Simulation summary

excess Ti atom in non-crystalline Si4O5N2, charge q = +1, E_F − E_VBM = E_g/2, mean of the per-cell minimum-energy sites / r2SCAN+rVV10 on r2SCAN geometries (remark: not checked against measurements; a learned potential made the glass) / solution energy (against bulk Ti) 0.44 eV / solution energy (against a free Ti atom) -4.44 eV
extra tungsten atom in porous organosilicate glass (SiCOH) with a 2:3 methyl-to-Si ratio, charge state 0, averaged over the lowest-energy site in each cell / PBEsol on r2SCAN geometries (remark: not checked against measurements; the glass is a bond-switching model; this method may prefer other sites) / solution energy (against bulk W) 5.42 eV / solution energy (against a free W atom) -3.72 eV
amorphous Hf2Si2O5N2 network, one He atom, most favorable site in one cell, center to nearest glass atom 2.6 Å before insertion, shortest contact after insertion 2.64 Å for He–O / rev-vdW-DF2 on r2SCAN+rVV10 geometries (remark: not checked against measurements; a learned potential made the glass) / solution energy (from the free gas, negative if bound) 0.04 eV
Au (Fm-3m), F trapped at a vacancy, F next to 12 Au, including the vacancy's formation, F taken from HF with release of H2 / r²SCAN (remark: not checked against measurements) / solution energy (without zero-point energy) 1.70 eV
amorphous La2Si2O7, one Ar atom, at one cell's lowest site, centred 2.51 Å from the nearest atom of the undisturbed glass, closest contact Ar to O 2.65 Å / r2SCAN on r2SCAN+rVV10 geometries (remark: not checked against measurements; a learned potential made the glass) / solution energy (from the free gas, negative if bound) 0.94 eV
Si2Ti (Cmcm), Re_i / RPBE on r2SCAN geometries (remark: not checked against measurements) / solution energy (against bulk Re) 2.44 eV
amorphous Nb2O5 network, one triplet O2 molecule, most favorable site in one cell, center to nearest glass atom 2.83 Å before insertion, shortest contact after insertion 2.82 Å for O–Nb / r2SCAN on r2SCAN+rVV10 geometries (remark: not checked against measurements; a learned potential made the glass; the search can miss sites where the gas takes an electron or reacts) / solution energy (from the free gas, negative if bound) -0.15 eV
Al2Pt (Fm-3m), Cd_Al / PBEsol on r2SCAN geometries (remark: not checked against measurements) / solution energy (against bulk Cd and bulk Al) 1.26 eV
excess In atom in non-crystalline La2Si2O7, charge q = +3, E_F − E_VBM = E_g/2, mean of the per-cell minimum-energy sites / r²SCAN (remark: not checked against measurements; a learned potential made the glass) / solution energy (against bulk In) 1.00 eV / solution energy (against a free In atom) -1.39 eV
N3Ta4 (I4/mmm), Zn_N, defect rock-salt structure with ordered vacancies, lowest of the crystallographically distinct sites / RPBE on r2SCAN geometries (remark: not checked against measurements) / solution energy (against bulk Zn and N2) 5.76 eV
an extra Zr atom in amorphous Pd80Si20, relaxed from the largest voids, mean over sites / r²SCAN (remark: not checked against measurements; a learned potential made the glass) / solution energy (against bulk Zr) -1.41 eV
CW (P-6m2), Rh_i / r²SCAN (remark: not checked against measurements) / solution energy (against bulk Rh) 10.68 eV